Crystal, Symmetry, Method, V/N [A^3/atom]
FeCoPdNi, Pmmm, GGA-PBEsol, 11.8